AgHf3Ti8S16 (P-3m1) | r2SCAN meta-GGA | bulk modulus B_0: 57 GPa
LiHg2 (P6/mmm) | r2SCAN meta-GGA | formation energy per atom: -0.2 eV per atom; vs experiment: LiHg2 (phase not stated): formation enthalpy -25 kcal/mol
Sr7Mg5Si8O28 (P1) | MS2 | atomic volume: 14 Å³/atom
Rb2PdAu2 (Cmce), (041) slab | r²SCAN+rVV10 | specific surface energy: 0.5 J m⁻²
In2Zr6C3S6 (R-3) | r2SCAN meta-GGA | mass density: 4.87 g/cm^3 | cohesive energy of the solid: 5.97 eV per atom | N(E_F): 0.171 per eV per atom
Pd4Bi (R-3m) | r2SCAN meta-GGA | total magnetic moment per atom: 0.0 μB per atom
KTh2(PO4)3 (R-3c) | r2SCAN meta-GGA | elastic shear modulus: 29 GPa | E-modulus: 78 GPa
Nb3GaSi5 (Cmcm), (010) slab | r2SCAN meta-GGA | specific surface energy: 1.6 J m⁻²
Be2GaSi2N5 (P21) | HSE06 hybrid DFT | calculated minimum direct band gap: 6.25 eV
Sr8Co15MoO32 (Pm) | r²SCAN+U | mass density: 5.05 g/cm^3 | energy relative to competing phases: 117 meV atom⁻¹
Y8Ru3Pt21 (Fm-3m) | r2SCAN meta-GGA | bulk modulus B_0: 180 GPa
SrCa15LaCu31O64 (P1) | r²SCAN+U | atomic volume: 11 Å³/atom
Ta7Nb12N20 (P-6m2) | r2SCAN meta-GGA | bulk modulus B_0: 339 GPa
KCo2Ge2 (I4/mmm) | r2SCAN meta-GGA | largest atomic magnetic moment: 0.73 μ_B | J_s: 0.00 T | magnitude of the spin polarisation of the Fermi-level density of states: 0.00 % | energy of the lowest non-ferromagnetic order relative to the ferromagnetic state: -5 meV per magnetic atom
Ca4AgAsSe2 (I4/mmm), Vac_Ag (q = 0) | r²SCAN+rVV10 with the RPA's correction | V_Ag formation energy (RPA-corrected): 0.07 eV
SnGeClF3 (Aem2) | r²SCAN+rVV10 | formation energy per atom: -2.0 eV per atom